Computed values

We ran DFT-r2SCAN on Bi2O5Rb2 (P4/mmm, #123) and found that its width of the transparency window above the lowest plasmon is 0.00 eV, its width of the hyperbolic energy window is 1.53 eV, its metric chroma (C*) is 30, its color coordinate L* is 50, its CIELAB a* is 28 and its b* color value (+ yellow, − blue) is 11.
We ran DFT-HSE06 on S4SeZn5 (Imm2, #44) and found that its theoretical bandgap energy is 2.89 eV.
We ran r2SCAN+rVV10 on Ag3BrSe (R3m, #160) and found that its heat of formation is -0.17 eV/atom.
We ran DFT-r2SCAN on BNaO2 (P21/c, #14) (remark: without LO-TO splitting) and found that its maximum zone-center phonon frequency (no LO-TO splitting) is 1465 cm-1.
When AsKLi2 (Pmmn, #59) is calculated with DFT-r2SCAN, the heat of formation is -0.72 eV/atom.
We ran r2SCAN+rVV10 on F2LiNa (P-4m2, #115) and found that its density is 2.24 g/cm³, its energy relative to competing phases is 135 meV per atom and its cohesive energy per atom is 4.09 eV/atom.
We ran DFT-HSE06 on Li4MgS2Se (R-3m, #166) and found that its theoretical direct band gap is 4.23 eV, its density is 2.46 g/cm³ and its energy relative to competing phases is 36 meV per atom.
When Ca2Sn3O8 (C2/m) is calculated with DFT-r2SCAN, the cell volume per atom is 13.8 Å³/atom.